DFT results

| formula | symmetry | case | method | remark | E_surf [J m-2] | expt. |
|---|---|---|---|---|---|---|
| fcc nickel(001) slab | - | film thickness 3.5 Å | vdW-DF-cx | doubtful: it includes the strain energy of another functional's geometry | 2.67 | Ni (Fm-3m): mean surface energy 2.385 J/m² (high temperature, printed temperature unit doubtful) |
| 3R-CuYO₂(112̄0) slab | - | film thickness 5.3 Å | SevenNet-0 (machine-learned potential) | - | 0.95 | - |
| Al1 Ga1 O3(112̄0) slab | R3c, rhombohedral | film thickness 7.4 Å | MACE-MPA-0 (machine-learned potential) | - | 1.54 | - |
| TaNb3Mo2 | P-3m1 | (11-20) surface, 6.8 Å film | DFT-PBE | doubtful: it includes the strain energy of another functional's geometry | 2.41 | - |